VBr3 in Ama2 | r2SCAN+U+rVV10 | total magnetic moment per atom: 0.50 μB per atom
BeB2N2 in R-3m | DFT-r2SCAN | total magnetic moment per atom: 0.00 μB per atom
NaZrSbO in P4/nmm | DFT-r2SCAN | total magnetic moment per atom: 0.00 μB per atom
Na2Mn2Cl3F3 in R32 | r2SCAN+U | total magnetic moment per atom: 0.00 μB per atom
CaNiSi in Pnma | DFT-r2SCAN | total magnetic moment per atom: 0.00 μB per atom
Lu2YPt2 in P42/mnm | DFT-r2SCAN | total magnetic moment per atom: 0.00 μB per atom
KBaMnFe3O7 in P63 | r2SCAN+U | total magnetic moment per atom: 0.00 μB per atom
Lu2ReB6 in Pmma | DFT-r2SCAN | total magnetic moment per atom: 0.00 μB per atom